| Formula | Symmetry | Functional | Result |
|---|---|---|---|
| Rb2NaTiOF5 | I4mm | r2SCAN with spin–orbit coupling | valence spin splitting 0.00 meV; conduction spin splitting 0.00 meV |
| K2PaF7 | C2/c | r2SCAN with spin–orbit coupling | valence spin splitting 0.00 meV; valence spin splitting coefficient α 0.00 eV Å; conduction spin splitting 0.00 meV; conduction spin splitting coefficient α 0.00 eV Å |
| Sc3AlO6 | Cmc2_1 | r2SCAN with spin–orbit coupling | valence spin splitting 1 meV; conduction spin splitting 0.00 meV |
| C12H15NOS | P-1 | r2SCAN with spin–orbit coupling | valence spin splitting 0.00 meV; valence spin splitting coefficient α 0.00 eV Å; conduction spin splitting 0.00 meV; conduction spin splitting coefficient α 0.00 eV Å |
| Ca2MgSb2 | Cmc2_1 | r2SCAN with spin–orbit coupling | valence spin splitting 16 meV; valence spin splitting coefficient α 0.53 eV Å; conduction spin splitting 0.00 meV; conduction spin splitting coefficient α 0.06 eV Å |
| Sr4Al6MoO16 | I-4m2 | r2SCAN with spin–orbit coupling | valence spin splitting 0.00 meV; conduction spin splitting 0.00 meV |
| CaBi2O5 | P2_1/c | r2SCAN with spin–orbit coupling | valence spin splitting 0.00 meV; valence spin splitting coefficient α 0.00 eV Å; conduction spin splitting 0.00 meV; conduction spin splitting coefficient α 0.00 eV Å |
| C7H8Cl3N4ORe | P-1 | r2SCAN with spin–orbit coupling | valence spin splitting 0.00 meV; valence spin splitting coefficient α 0.00 eV Å; conduction spin splitting 0.00 meV; conduction spin splitting coefficient α 0.00 eV Å |
| B17H17S2 | P-1 | r2SCAN with spin–orbit coupling | valence spin splitting 0.00 meV; valence spin splitting coefficient α 0.00 eV Å; conduction spin splitting 0.00 meV; conduction spin splitting coefficient α 0.00 eV Å |
| Rb2Pb3O6 | C2/m | r2SCAN with spin–orbit coupling | valence spin splitting 0.00 meV; valence spin splitting coefficient α 0.00 eV Å; conduction spin splitting 0.00 meV; conduction spin splitting coefficient α 0.00 eV Å |
| K(NH3)2I | C2/c | r2SCAN with spin–orbit coupling | valence spin splitting 0.00 meV; valence spin splitting coefficient α 0.00 eV Å; conduction spin splitting 0.00 meV; conduction spin splitting coefficient α 0.00 eV Å |
| C18H15NO2 | P-1 | r2SCAN with spin–orbit coupling | valence spin splitting 0.00 meV; valence spin splitting coefficient α 0.00 eV Å; conduction spin splitting 0.00 meV; conduction spin splitting coefficient α 0.00 eV Å |
| SrAsSe2F | P4/nmm | r2SCAN with spin–orbit coupling | valence spin splitting 0.00 meV; valence spin splitting coefficient α 0.00 eV Å; conduction spin splitting 0.00 meV; conduction spin splitting coefficient α 0.00 eV Å |
| KOH | P2_1/c | r2SCAN with spin–orbit coupling | valence spin splitting 0.00 meV; valence spin splitting coefficient α 0.00 eV Å; conduction spin splitting 0.00 meV; conduction spin splitting coefficient α 0.00 eV Å |
| BaTiGe3O9 | P-6c2 | r2SCAN with spin–orbit coupling | valence spin splitting 7 meV; conduction spin splitting 0.00 meV |
| C12H24HgI2O6 | C2/m | r2SCAN with spin–orbit coupling | valence spin splitting 0.00 meV; valence spin splitting coefficient α 0.00 eV Å; conduction spin splitting 0.00 meV; conduction spin splitting coefficient α 0.00 eV Å |
| C15H12BrNO2S | P-1 | r2SCAN with spin–orbit coupling | valence spin splitting 0.00 meV; valence spin splitting coefficient α 0.00 eV Å; conduction spin splitting 0.00 meV; conduction spin splitting coefficient α 0.00 eV Å |
| Pb2AcPaS6 | R3 | r2SCAN with spin–orbit coupling | valence spin splitting 5 meV; valence spin splitting coefficient α 0.13 eV Å; conduction spin splitting 85 meV |
| Cs2Rb5Au3O2 | I4/mmm | r2SCAN with spin–orbit coupling | valence spin splitting 0.00 meV; valence spin splitting coefficient α 0.00 eV Å; conduction spin splitting 0.00 meV; conduction spin splitting coefficient α 0.00 eV Å |
| C2H5K2NO5S2 | P21/c | r2SCAN with spin–orbit coupling | valence spin splitting 0.00 meV; valence spin splitting coefficient α 0.00 eV Å; conduction spin splitting 0.00 meV; conduction spin splitting coefficient α 0.00 eV Å |
| Cs2CdZn2S4 | C2/m | r2SCAN with spin–orbit coupling | valence spin splitting 0.00 meV; valence spin splitting coefficient α 0.00 eV Å; conduction spin splitting 0.00 meV; conduction spin splitting coefficient α 0.00 eV Å |
| RaAlH5 | Pna2_1 | r2SCAN with spin–orbit coupling | valence spin splitting 0.00 meV; conduction spin splitting 3 meV |
| MgIn2Se4 | R-3m | r2SCAN with spin–orbit coupling | valence spin splitting 0.00 meV; valence spin splitting coefficient α 0.00 eV Å; conduction spin splitting 0.00 meV; conduction spin splitting coefficient α 0.00 eV Å |
| C2S7Cl6 | P-1 | r2SCAN with spin–orbit coupling | valence spin splitting 0.00 meV; valence spin splitting coefficient α 0.00 eV Å; conduction spin splitting 0.00 meV; conduction spin splitting coefficient α 0.00 eV Å |